Calculated properties

Al1 Pd1 (P2₁3, #198), hop of a host Al atom into an adjacent Al vacancy, 3.01 Å jump with fractional vector -0.19, 0.31, 0.5 / r2SCAN (remark: not checked against measurements) / energy barrier: 1.01 eV
Al3 Ni1 (Pnma, #62), hop of a host Al atom into an adjacent Al vacancy, 2.73 Å jump with fractional vector 0.16, 0.11, 0.5, from the 8d Al site to an equivalent one / RPBE (remark: not checked against measurements) / energy barrier: 0.31 eV
molybdenum disilicide (I4/mmm, #139), hop of a host Si atom into an adjacent Si vacancy, 2.58 Å jump with fractional vector 0, 0, 0.33 / RPBE (remark: not checked against measurements) / energy barrier: 1.16 eV
AuAl (P21/m), jump of one host Al atom into a neighboring Al vacancy, 2.94 Å jump with fractional vector -0.11, -0.5, 0.36, from the 2e Al site whose nearest neighbor is Au at 2.59 Å to an equivalent one, cell with β = 92° / PBEsol (remark: not checked against measurements) / energy barrier: 0.70 eV